Relaxed structures from a DFT study of these cases:
- B on Si's site with added H near the interface of SiO2 on Si(001)
- B on Si's site near the interface of SiO2 on Si(001)

They can include metastable forms and reference structures, such as a clean host or a free molecule. Learned potentials proposed many of the starting structures, and made any amorphous part.

A periodic cell (BH6O86Si165, charge -1), relaxed in HSE06:
258
Lattice="12.1738 0 0 0 12.1738 0 -0.3008 0.1299 29.8115" pbc="T T T"
O 0.97 8.326 0.036
O 5.982 6.077 0.132
Si 9.372 11.262 0.129
O 3.826 1.372 0.253
Si 2.465 8.951 0.42
O 10.436 10.119 0.519
Si 2.273 0.92 0.57
Si 4.492 5.554 0.65
Si 5.305 1.91 0.725
Si 7.469 6.622 0.696
Si 11.727 7.683 0.66
Si 7.132 10.567 0.658
Si 11.914 3.909 0.776
Si 9.567 3.295 0.933
O 9.862 0.335 1.014
Si 2.331 10.978 1.709
Si 3.524 7.339 1.84
Si 6.124 0.072 1.957
Si 1.123 2.429 1.98
Si 12.104 5.874 2.013
Si 7.213 8.59 1.96
Si 10.916 9.438 1.952
Si 4.828 3.735 2.081
Si 8.419 4.975 2.067
Si 9.662 1.398 2.244
Si 0.526 10.411 3.195
Si 4.181 11.553 3.173
Si 2.929 3.138 3.336
Si 1.773 6.64 3.281
Si 5.33 8.007 3.261
Si 6.645 4.282 3.432
Si 10.253 5.555 3.416
Si 9.047 9.09 3.358
Si 7.812 0.683 3.464
Si 11.587 1.773 3.47
Si 3.551 1.216 4.583
Si 1.133 8.544 4.569
Si 10.88 3.672 4.712
Si 2.37 4.914 4.742
Si 5.995 6.176 4.662
Si 4.756 9.797 4.654
Si 8.447 10.956 4.698
Si -0.046 12.104 4.749
Si 7.205 2.479 4.811
Si 9.656 7.341 4.789
Si 1.784 0.605 6.039
Si 5.333 1.828 6.043
Si 11.528 7.966 6.043
Si 2.935 9.15 5.999
Si 6.597 10.362 6.036
Si 9.066 3.069 6.098
Si 0.524 4.3 6.063
Si 4.205 5.525 6.059
Si 7.802 6.731 6.081
Si 10.263 11.551 6.074
Si 9.666 1.226 7.42
Si 1.143 2.45 7.386
Si 4.777 3.671 7.401
Si 8.429 4.897 7.432
Si -0.072 6.127 7.41
Si 3.569 7.345 7.402
Si 7.205 8.553 7.433
Si 10.882 9.749 7.441
Si 2.359 10.961 7.402
Si 5.984 12.188 7.402
Si 7.818 0.635 8.757
Si 11.492 1.855 8.76
Si 2.956 3.073 8.757
Si 6.6 4.265 8.777
Si 10.27 5.514 8.766
Si 1.753 6.714 8.767
Si 5.39 7.927 8.79
Si 9.044 9.138 8.792
Si 0.532 10.387 8.777
Si 4.171 11.564 8.771
Si -0.077 0.049 10.13
Si 3.559 1.241 10.109
Si 7.226 2.455 10.139
Si 10.896 3.687 10.127
Si 2.367 4.888 10.133
Si 1.121 8.537 10.108
Si 4.779 9.751 10.137
Si 8.436 10.993 10.117
Si 5.988 6.082 10.155
Si 9.634 7.296 10.151
Si 1.74 0.661 11.493
Si 5.379 1.848 11.472
Si 9.058 3.097 11.486
Si 0.563 4.266 11.497
Si 4.167 5.483 11.538
Si 7.819 6.661 11.53
Si 11.477 7.91 11.47
Si 2.943 9.111 11.465
Si 6.608 10.386 11.47
Si 10.258 11.631 11.473
Si 9.693 1.303 12.848
Si -0.044 6.092 12.831
Si 7.181 8.537 12.795
Si 10.828 9.759 12.764
Si 2.328 10.953 12.762
Si 5.999 12.215 12.831
Si 1.175 2.468 12.917
Si 4.779 3.634 12.886
Si 8.457 4.852 12.949
Si 3.511 7.315 12.885
Si 8.989 9.185 14.116
Si 0.498 10.316 14.081
Si 4.138 11.548 14.118
Si 7.831 0.742 14.163
Si 10.378 5.452 14.229
Si 5.365 7.96 14.172
Si 11.485 1.94 14.262
Si 3.009 3.038 14.331
Si 6.572 4.215 14.289
Si 1.727 6.632 14.292
Si 9.721 7.379 15.411
Si 8.377 11.055 15.434
Si -0.105 12.145 15.401
Si 5.949 6.144 15.506
Si 1.059 8.531 15.531
Si 4.764 9.782 15.534
Si 3.589 1.096 15.604
Si 7.18 2.391 15.75
Si 2.315 4.817 15.735
Si 11.11 3.762 15.756
Si 7.941 6.576 16.632
Si 10.299 11.393 16.72
Si 1.772 0.108 16.782
Si 8.971 3.559 16.844
Si 2.82 9.361 16.81
Si 6.434 10.925 16.755
Si 11.271 8.42 16.854
Si 5.535 1.047 16.979
B 0.738 4.355 17.05
Si 4.235 5.548 16.992
O 8.311 5.051 17.084
O 10.743 9.907 17.247
O 2.306 10.826 17.315
O 0.425 5.646 17.554
H 4.779 4.367 17.728
H 10.057 0.092 17.899
O 7.851 7.614 17.893
O 1.024 3.421 18.09
O 3.081 8.433 18.147
O 6.868 10.143 18.148
O 1.262 0.817 18.15
O 11.428 7.764 18.334
O 9.207 3.099 18.41
Si 4.14 7.286 18.62
Si 11.754 6.247 18.767
Si 7.023 8.663 18.785
Si 1.556 2.189 18.941
O 5.54 8.049 18.941
O 10.365 5.454 18.951
Si 4.564 1.363 19.172
O 3.176 2.238 19.18
Si 9.646 4.154 19.56
O 4.258 12.052 19.799
O 0.402 6.256 20.148
O 3.715 6.726 20.117
O 5.599 2.115 20.174
O 7.823 8.826 20.18
O 0.758 2.046 20.36
O 8.383 4.665 20.408
O 10.699 3.425 20.508
H 2.108 10.988 20.637
O 6.07 5.747 20.804
H 2.386 7.914 20.999
O 10.588 0.881 21.113
O 7.982 1.447 21.076
Si 11.529 2.216 21.133
O 8.729 11.14 21.127
Si 3.439 11.411 21.062
Si 4.696 6.375 21.373
Si 6.533 2.019 21.485
Si 7.262 4.923 21.507
Si 8.125 9.691 21.507
Si 9.116 0.441 21.635
Si 0.53 6.92 21.602
O 1.692 8.037 21.652
O 4.23 10.148 21.697
O 11.324 7.628 22.036
O 6.715 3.51 22.079
O 3.324 0.369 22.221
O 5.032 7.719 22.195
O 4.005 5.253 22.308
O 6.736 9.804 22.314
O 9.202 9.012 22.48
O 5.846 1.082 22.627
O 0.809 5.69 22.618
Si 5.239 9.272 22.584
O 11.785 2.646 22.678
O 7.768 5.8 22.774
Si 4.327 1.148 23.207
O 3.9 2.698 23.177
O 9.974 4.561 23.198
Si 10.39 8.215 23.193
O 9.05 0.533 23.255
Si 3.884 4.248 23.564
Si 11.02 3.501 23.815
Si 8.956 5.63 23.854
Si 1.089 5.314 24.148
O 9.728 7.025 24.078
O 11.269 9.129 24.21
O 4.999 9.427 24.19
O 2.472 4.522 24.282
O 11.311 0.233 24.471
Si 9.863 0.933 24.58
O 4.242 0.468 24.686
O 10.128 2.516 24.732
O -0.07 4.317 24.695
O 5.052 4.531 24.657
O 1.147 6.664 25.017
O 1.702 11.995 24.971
O 4.801 7.061 25.158
O 8.412 5.104 25.276
Si 5.433 8.515 25.458
O 7.056 8.506 25.629
Si 0.227 12.144 25.616
Si 11.179 9.357 25.817
Si 3.09 12.28 25.763
O 9.08 0.452 25.891
Si 4.952 5.615 25.852
O 9.593 9.407 26.105
O -0.24 10.727 26.283
Si 1.127 7.365 26.465
O 2.261 8.518 26.509
O 0.325 1.288 26.596
O 11.872 8.12 26.62
Si 8.08 9.268 26.633
O 2.915 1.388 26.744
Si 7.762 5.075 26.746
O 6.291 5.735 26.733
O 3.303 11.006 26.73
O 3.697 5.218 26.769
O 7.482 10.762 26.824
O 4.81 8.99 26.881
O 7.468 3.562 27.212
Si 8.307 12.104 27.187
Si 3.314 9.483 27.26
Si 1.566 1.916 27.476
O 1.76 3.538 27.632
O 1.404 6.194 27.57
O 7.308 1.048 27.766
Si 2.493 4.995 27.81
O 8.728 5.889 27.765
O 8.174 8.478 28.038
Si 7.302 2.521 28.426
O 9.338 11.728 28.374
Si 8.738 7.157 28.805
O 3.005 9.389 28.849
O 1.29 1.212 28.909
H -0.165 4.271 29.176
H 6.041 10.481 29.23
O 5.908 2.582 29.264
O 3.173 5.167 29.273
O 10.262 7.427 29.35
O 8.565 2.823 29.378

A periodic cell (BH6O86Si165, net moment 1 μB), relaxed in HSE06:
258
Lattice="12.1738 0 0 0 12.1738 0 -0.3008 0.1299 29.8115" pbc="T T T"
O 0.967 8.331 0.034
O 5.98 6.082 0.13
Si 9.363 11.261 0.138
O 3.819 1.377 0.254
Si 2.462 8.955 0.419
O 10.42 10.108 0.515
Si 2.267 0.923 0.569
Si 4.491 5.559 0.648
Si 5.3 1.915 0.719
Si 7.466 6.625 0.693
Si 11.726 7.686 0.657
Si 7.121 10.571 0.656
Si 11.903 3.911 0.768
Si 9.558 3.293 0.929
O 9.862 0.322 1.035
Si 2.321 10.982 1.706
Si 3.516 7.341 1.836
Si 10.906 9.437 1.95
Si 6.113 0.077 1.952
Si 1.112 2.433 1.973
Si 12.095 5.876 2.008
Si 7.203 8.594 1.955
Si 4.821 3.738 2.077
Si 8.41 4.975 2.063
Si 9.653 1.402 2.246
Si 0.512 10.42 3.186
Si 4.169 11.56 3.166
Si 2.917 3.145 3.327
Si 1.762 6.646 3.274
Si 5.319 8.011 3.254
Si 6.634 4.287 3.427
Si 10.242 5.562 3.409
Si 9.035 9.095 3.354
Si 7.798 0.69 3.461
Si 11.577 1.784 3.469
Si 3.535 1.223 4.573
Si 1.116 8.551 4.556
Si 4.741 9.802 4.645
Si 10.865 3.681 4.707
Si 2.354 4.919 4.733
Si 5.979 6.18 4.654
Si 8.431 10.962 4.691
Si 12.112 12.111 4.742
Si 7.189 2.485 4.807
Si 9.64 7.346 4.782
Si 1.768 0.614 6.029
Si 5.313 1.834 6.034
Si 4.187 5.532 6.048
Si 11.512 7.976 6.032
Si 2.914 9.159 5.984
Si 6.58 10.368 6.026
Si 9.05 3.077 6.09
Si 0.508 4.309 6.056
Si 7.783 6.736 6.071
Si 10.246 11.561 6.065
Si 9.647 1.235 7.411
Si 1.125 2.458 7.376
Si 4.754 3.678 7.388
Si 8.408 4.904 7.424
Si 12.082 6.138 7.399
Si 3.542 7.355 7.383
Si 7.183 8.557 7.419
Si 10.864 9.758 7.429
Si 2.34 10.969 7.389
Si 5.961 12.192 7.39
Si 7.794 0.643 8.74
Si 11.474 1.863 8.749
Si 2.935 3.081 8.747
Si 6.573 4.275 8.762
Si 10.25 5.525 8.754
Si 1.73 6.726 8.754
Si 5.357 7.943 8.768
Si 9.024 9.14 8.772
Si 0.513 10.4 8.765
Si 4.147 11.572 8.762
Si -0.097 0.059 10.121
Si 3.536 1.25 10.099
Si 7.193 2.461 10.12
Si 10.876 3.697 10.11
Si 2.343 4.898 10.118
Si 5.943 6.096 10.125
Si 9.613 7.305 10.141
Si 1.099 8.55 10.094
Si 4.749 9.758 10.129
Si 8.407 10.993 10.089
Si 10.229 11.618 11.439
Si 1.72 0.67 11.488
Si 5.352 1.858 11.466
Si 9.032 3.104 11.452
Si 0.541 4.277 11.484
Si 4.134 5.498 11.526
Si 7.766 6.691 11.486
Si 11.46 7.924 11.459
Si 2.913 9.121 11.461
Si 6.583 10.401 11.45
Si 9.642 1.289 12.794
Si -0.048 6.107 12.819
Si 7.147 8.557 12.777
Si 10.806 9.766 12.757
Si 2.304 10.963 12.761
Si 5.976 12.224 12.82
Si 1.159 2.487 12.91
Si 4.743 3.651 12.874
Si 8.38 4.869 12.875
Si 3.481 7.324 12.884
Si 10.286 5.531 14.117
Si 8.958 9.198 14.098
Si 0.472 10.331 14.079
Si 4.12 11.55 14.11
Si 7.807 0.749 14.152
Si 11.453 1.877 14.191
Si 5.332 7.992 14.16
Si 2.995 3.03 14.344
Si 6.54 4.233 14.267
Si 1.703 6.657 14.319
Si 9.691 7.4 15.401
Si 8.359 11.064 15.419
Si -0.137 12.142 15.423
Si 10.725 3.695 15.484
Si 5.972 6.185 15.468
Si 1.048 8.566 15.549
Si 4.737 9.798 15.548
Si 3.575 1.089 15.601
Si 7.097 2.389 15.729
Si 2.433 4.863 15.741
Si 7.927 6.601 16.638
Si 6.429 10.927 16.746
Si 10.261 11.388 16.735
Si 1.753 0.148 16.778
Si 11.248 8.426 16.838
Si 2.797 9.406 16.844
Si 8.814 3.56 16.866
Si 5.514 1.024 16.977
Si 4.327 5.608 17.004
O 8.248 5.074 17.129
O 10.707 9.9 17.256
B 1.256 4.544 17.38
O 2.272 10.872 17.355
O 0.53 5.659 17.62
H 4.833 4.409 17.739
H 10.016 0.082 17.915
O 7.835 7.641 17.889
O 1.25 0.96 18.096
O 6.889 10.176 18.144
O 3.067 8.456 18.166
O 1.302 3.567 18.314
O 11.396 7.729 18.301
O 9.174 3.081 18.39
Si 4.154 7.336 18.643
Si 11.756 6.25 18.799
Si 7.033 8.701 18.796
O 10.415 5.381 18.893
O 5.54 8.114 18.959
Si 1.671 2.177 19.052
Si 4.663 1.284 19.211
O 3.268 2.138 19.295
Si 9.669 4.112 19.546
O 4.373 11.968 19.822
O 3.742 6.735 20.122
O 5.712 2.057 20.169
O 0.388 6.283 20.174
O 7.847 8.842 20.179
O 0.815 2.011 20.417
O 10.741 3.354 20.444
O 8.442 4.668 20.412
H 2.152 11.024 20.618
O 6.104 5.74 20.779
H 2.412 7.925 21.042
O 8.069 1.47 21.114
O 8.749 11.141 21.135
Si 3.493 11.379 21.076
O 10.65 0.838 21.155
Si 11.563 2.187 21.159
Si 4.734 6.36 21.373
Si 6.607 2.013 21.512
Si 7.3 4.93 21.499
Si 8.132 9.698 21.52
Si 0.532 6.949 21.634
Si 9.166 0.422 21.669
O 1.692 8.065 21.663
O 4.207 10.08 21.715
O 11.322 7.654 22.046
O 6.753 3.519 22.071
O 3.405 0.352 22.216
O 5.08 7.689 22.209
O 4.036 5.23 22.286
O 6.73 9.819 22.299
O 9.191 9.012 22.503
O 0.814 5.708 22.628
Si 5.254 9.247 22.601
O 5.908 1.091 22.656
O 11.799 2.672 22.682
O 7.794 5.818 22.76
Si 4.381 1.144 23.221
O 3.934 2.688 23.17
O 9.983 4.567 23.203
Si 10.39 8.228 23.214
O 9.078 0.502 23.284
Si 3.905 4.239 23.558
Si 11.03 3.513 23.83
Si 8.965 5.637 23.86
O 9.743 7.028 24.093
Si 1.107 5.317 24.155
O 11.275 9.143 24.219
O 5.021 9.417 24.201
O 2.484 4.511 24.255
O 11.341 0.239 24.474
Si 9.891 0.929 24.602
O 4.274 0.471 24.698
O 10.14 2.517 24.733
O -0.058 4.329 24.704
O 5.065 4.534 24.653
O 1.18 6.666 25.023
O 1.732 11.994 24.977
O 4.809 7.059 25.163
O 8.405 5.107 25.272
Si 5.45 8.507 25.474
O 7.073 8.499 25.637
Si 0.256 12.145 25.62
Si 11.194 9.364 25.83
Si 3.117 12.283 25.774
O 9.111 0.456 25.913
Si 4.956 5.612 25.854
O 9.608 9.409 26.12
O -0.22 10.732 26.29
Si 1.147 7.37 26.471
O 2.278 8.525 26.513
O 0.344 1.294 26.59
O 11.889 8.121 26.618
Si 8.092 9.271 26.64
Si 7.763 5.076 26.747
O 6.291 5.731 26.741
O 3.332 11.009 26.739
O 2.933 1.393 26.753
O 3.695 5.209 26.758
O 7.492 10.765 26.817
O 4.827 8.984 26.894
O 7.475 3.562 27.21
Si 8.311 12.107 27.193
Si 3.332 9.486 27.269
Si 1.579 1.919 27.478
O 1.763 3.541 27.633
O 1.413 6.199 27.575
O 7.301 1.049 27.756
Si 2.498 4.995 27.809
O 8.73 5.894 27.761
O 8.177 8.486 28.047
Si 7.296 2.519 28.421
O 9.333 11.736 28.387
Si 8.74 7.16 28.805
O 1.289 1.213 28.907
O 3.011 9.393 28.855
H -0.173 4.274 29.17
H 6.033 10.488 29.225
O 5.901 2.585 29.257
O 3.18 5.167 29.269
O 10.264 7.427 29.347
O 8.557 2.813 29.378

A periodic cell (BH7O86Si165, charge -2), relaxed in r2SCAN:
259
Lattice="12.1738 0 0 0 12.1738 0 -0.3008 0.1299 29.8115" pbc="T T T"
O 5.976 6.068 0.1
Si 9.361 11.255 0.104
O 3.817 1.388 0.205
Si 2.466 8.952 0.403
Si 2.265 0.926 0.54
O 10.425 10.102 0.478
Si 4.488 5.551 0.644
Si 11.73 7.683 0.636
Si 7.118 10.566 0.63
Si 5.294 1.919 0.703
Si 11.914 3.91 0.737
Si 7.463 6.618 0.677
Si 9.565 3.289 0.897
O 9.871 0.322 0.992
Si 2.327 10.983 1.684
Si 3.521 7.341 1.826
Si 6.118 0.078 1.93
Si 7.208 8.589 1.937
Si 10.912 9.438 1.926
Si 1.12 2.432 1.954
Si 8.415 4.966 2.04
Si 12.102 5.872 1.985
Si 4.824 3.734 2.075
Si 9.663 1.396 2.219
Si 5.328 8.008 3.248
Si 0.519 10.416 3.172
Si 4.177 11.559 3.155
Si 2.923 3.137 3.325
Si 1.766 6.641 3.264
Si 9.046 9.091 3.336
Si 7.81 0.686 3.439
Si 6.645 4.281 3.418
Si 10.25 5.551 3.394
Si 11.583 1.776 3.453
Si 3.548 1.217 4.577
Si 1.126 8.546 4.554
Si 4.754 9.802 4.64
Si 10.877 3.672 4.703
Si 2.363 4.916 4.73
Si 5.992 6.176 4.651
Si 8.447 10.959 4.679
Si -0.047 12.107 4.734
Si 7.206 2.477 4.798
Si 9.652 7.339 4.768
Si 1.781 0.605 6.034
Si 5.335 1.83 6.038
Si 4.2 5.525 6.05
Si 11.522 7.963 6.031
Si 2.932 9.154 5.987
Si 6.599 10.365 6.023
Si 9.064 3.066 6.092
Si 0.521 4.3 6.06
Si 7.799 6.731 6.07
Si 10.262 11.553 6.062
Si 9.667 1.224 7.419
Si 1.141 2.449 7.388
Si 4.774 3.675 7.397
Si 8.422 4.897 7.425
Si 12.097 6.127 7.408
Si 3.568 7.351 7.393
Si 7.206 8.555 7.423
Si 10.877 9.747 7.431
Si 2.356 10.961 7.401
Si 5.992 12.188 7.398
Si 7.822 0.635 8.763
Si 11.491 1.852 8.768
Si 2.956 3.072 8.761
Si 6.597 4.262 8.777
Si 10.262 5.508 8.764
Si 1.754 6.718 8.764
Si 5.391 7.931 8.785
Si 9.041 9.142 8.791
Si 0.523 10.386 8.777
Si 4.177 11.563 8.766
Si 3.568 1.235 10.111
Si 7.237 2.46 10.147
Si 10.878 3.684 10.134
Si 2.366 4.893 10.135
Si 9.631 7.294 10.147
Si 1.117 8.538 10.112
Si 4.782 9.752 10.142
Si 8.45 10.996 10.131
Si -0.093 12.212 10.14
Si 5.985 6.086 10.155
Si 1.74 0.652 11.48
Si 5.389 1.849 11.478
Si 9.069 3.056 11.517
Si 0.555 4.268 11.487
Si 4.17 5.483 11.546
Si 7.82 6.659 11.534
Si 11.47 7.906 11.476
Si 2.943 9.115 11.471
Si 6.614 10.391 11.48
Si 10.242 11.671 11.512
Si -0.04 6.092 12.846
Si 7.182 8.535 12.807
Si 10.814 9.762 12.76
Si 2.326 10.952 12.777
Si 9.823 1.353 12.945
Si 1.221 2.479 12.879
Si 4.799 3.639 12.897
Si 8.47 4.847 12.944
Si 3.508 7.318 12.896
Si 6.016 12.222 12.851
Si 7.878 0.761 14.141
Si 8.986 9.189 14.138
Si 0.487 10.282 14.082
Si 4.145 11.544 14.132
Si 10.374 5.46 14.242
Si 5.364 7.959 14.187
Si 3.02 3.029 14.328
Si 6.594 4.22 14.29
Si 1.73 6.633 14.318
Si 11.831 1.997 14.555
Si 9.712 7.374 15.437
Si 8.356 11.069 15.438
H 0.97 2.248 15.477
Si 5.944 6.139 15.518
Si -0.109 12.049 15.453
Si 3.566 1.091 15.609
Si 1.044 8.531 15.568
Si 4.756 9.774 15.56
Si 7.195 2.389 15.747
Si 2.302 4.794 15.737
Si 11.095 3.838 15.832
Si 7.926 6.575 16.659
Si 10.263 11.372 16.745
Si 1.765 0.082 16.811
Si 2.812 9.363 16.847
Si 6.423 10.932 16.777
Si 8.955 3.578 16.873
Si 11.243 8.422 16.899
Si 5.531 1.059 16.969
Si 4.223 5.537 16.999
B 0.709 4.404 17.073
O 8.274 5.061 17.172
O 10.661 9.885 17.318
O 2.349 10.828 17.404
O 0.509 5.723 17.594
H 4.779 4.364 17.746
H 10.034 0.1 17.907
O 7.842 7.628 17.914
O 0.983 3.466 18.137
O 1.257 0.832 18.168
O 3.059 8.418 18.183
O 6.858 10.159 18.185
O 9.21 3.097 18.44
O 11.424 7.787 18.394
Si 4.127 7.271 18.632
Si 11.792 6.271 18.796
Si 7.006 8.67 18.805
Si 1.545 2.215 18.942
O 10.417 5.442 18.951
O 5.523 8.051 18.971
Si 4.566 1.404 19.151
O 3.169 2.269 19.183
Si 9.664 4.165 19.569
O 4.281 12.086 19.791
O 3.7 6.715 20.137
O 5.587 2.169 20.174
O 0.433 6.269 20.185
O 7.804 8.813 20.21
O 0.766 2.06 20.381
O 8.403 4.712 20.41
O 10.69 3.441 20.557
H 2.121 11.003 20.599
O 6.061 5.743 20.809
O 7.982 1.458 21.043
Si 3.448 11.43 21.03
O 10.595 0.885 21.119
Si 11.536 2.225 21.149
H 2.396 7.934 21.057
O 8.731 11.143 21.116
Si 4.693 6.381 21.384
Si 6.538 2.041 21.468
Si 7.274 4.943 21.506
Si 8.124 9.699 21.518
Si 9.112 0.451 21.613
Si 0.547 6.907 21.646
O 4.237 10.161 21.67
O 1.73 8.003 21.752
O 6.748 3.522 22.092
O 11.336 7.626 22.062
O 3.318 0.377 22.204
O 5.049 7.734 22.191
O 4.005 5.275 22.346
O 6.742 9.833 22.341
O 9.209 9.026 22.496
O 5.851 1.09 22.607
O 0.788 5.654 22.649
Si 5.239 9.292 22.573
O 11.79 2.64 22.705
O 7.774 5.835 22.771
O 9.024 0.545 23.237
Si 4.33 1.151 23.185
O 3.902 2.704 23.174
O 9.982 4.579 23.205
Si 10.397 8.226 23.209
Si 3.884 4.25 23.585
Si 11.013 3.502 23.83
Si 8.958 5.648 23.855
O 9.735 7.041 24.107
Si 1.079 5.295 24.181
O 11.284 9.146 24.219
O 4.974 9.448 24.181
O 2.471 4.511 24.317
O 11.291 0.229 24.451
Si 9.841 0.934 24.563
O 4.246 0.462 24.664
O 10.101 2.518 24.735
O -0.081 4.3 24.737
O 5.053 4.517 24.686
O 1.693 11.999 24.948
O 1.125 6.659 25.033
O 4.8 7.062 25.122
O 8.393 5.109 25.265
Si 5.428 8.52 25.431
O 7.055 8.503 25.59
Si 0.217 12.159 25.594
Si 3.087 12.282 25.738
Si 11.176 9.378 25.826
O 9.056 0.441 25.869
Si 4.949 5.632 25.854
O 9.584 9.432 26.094
O -0.243 10.751 26.291
Si 1.113 7.376 26.476
O 2.256 8.523 26.492
O 0.315 1.318 26.556
O 11.86 8.139 26.637
Si 8.066 9.267 26.61
O 2.91 1.397 26.715
Si 7.75 5.082 26.738
O 6.286 5.765 26.742
O 3.304 11.009 26.71
O 3.684 5.269 26.773
O 7.45 10.755 26.807
O 4.814 8.982 26.864
O 7.444 3.563 27.186
Si 3.318 9.484 27.244
Si 8.28 12.098 27.167
Si 1.56 1.929 27.447
O 1.756 3.551 27.602
O 1.385 6.211 27.592
O 7.277 1.043 27.742
Si 2.48 5.01 27.811
O 8.735 5.878 27.755
O 8.16 8.469 28.011
O 9.323 11.727 28.346
Si 7.285 2.519 28.402
Si 8.734 7.155 28.791
O 3.014 9.389 28.832
O 1.277 1.214 28.875
H -0.162 4.274 29.137
O 5.893 2.604 29.24
H 6.032 10.481 29.196
O 8.564 2.802 29.34
O 3.159 5.151 29.276
O 10.264 7.434 29.317
O 0.669 8.459 29.808
